First-principles data

Cu3AsTe2Se2 (space group C2), uniaxially strained by +1% along [001] | TASK | electronic density of states near the Fermi level (within about 0.2 eV) 0.251 states/eV per atom
FePtNi (space group I4mm) | MS1 | net spin moment 1.35 μB/atom